Simulation summary

When Sn2Zr2O in P4/mmm is calculated with SevenNet-0 (machine-learned potential) (remark: doubtful: the cell is unstable against strain in DFT), the Voigt–Reuss–Hill shear modulus is 36.43 GPa, the VRH-averaged elastic modulus E is 96.93 GPa, the C11 is 265.7 GPa, the C12 is 125.7 GPa, the C13 is 42.44 GPa and the C33 is 84.28 GPa.
When tetragonal Ba2Cu2AsSbF2 in No. 99 (ε_biax = -2.4% in the (001) plane) is calculated with r²SCAN, the cell parameter a is 4.222 Å, the lattice parameter c is 9.578 Å, the density is 6.189 g/cc, the mean nearest-neighbour (NN) spacing is 2.545 Å, the shortest center-to-vertex distance in the F coordination polyhedron is 2.608 Å and the longest F–X distance (X = first-shell neighbor) is 2.654 Å.